First-principles data

According to r2SCAN, RbLaAu2Br6 (R3) has a formation energy of -1.32 eV per atom.
At the HSE06 level, Ta2WGe6 (C222) shows a volume of 15.6 Å³ per atom.
At the r2SCAN level, Ga3AlN3P (R3m) (under biaxial strain of +2% in the (0001) plane, other dimensions fixed) shows an energy relative to the unstrained cell of 12.47 meV/atom and a mean in-plane stress, positive in tension of 7.352 GPa.
At the PBE0 level, Mg3BN3 (P4/mmm) (under +3.6% shear between [110] and [001]) shows a theoretical band gap of 2.02 eV.
At the r2SCAN level, In3AlSbP3 (Pm) shows a formation energy of -0.34 eV per atom.
At the MACE-MPA-0 (machine-learned potential) level, CdZn3Te2Se2 (Pmm2) shows a volume of 28.2 Å³ per atom.
According to r2SCAN+rVV10, SnGe4C (I-4m2) (at 2 gigapascals) has a density of states within about 0.2 eV of the Fermi level of 0.170 states/eV per atom.
According to rMS-RPBEl, PdPt5Ag2 (Immm) (-1.6% uniaxial strain along [001]) has a density of states within about 0.2 eV of the Fermi level of 0.956 states/eV per atom, an energy relative to the unstrained cell of 1.886 meV/atom and a uniaxial stress, positive in tension of -2.363 GPa.
According to TM, Hf4PdCu (P4/mmm) has a volume of 18.6 Å³ per atom.
At the PET-OMat-S (machine-learned potential) level, Al3GaSb2Bi2 (Fmm2) (-2% uniaxial strain along [010]) (remark: without LO-TO splitting) shows a highest zone-center phonon of 309 cm⁻¹.
According to PBEsol, BaAg2ZnSn (Imm2) (remark: without LO-TO splitting) has a highest zone-center phonon of 168 cm⁻¹.
At the PBEsol level, MgPt2In (Cmcm) shows a volume of 16.4 Å³ per atom.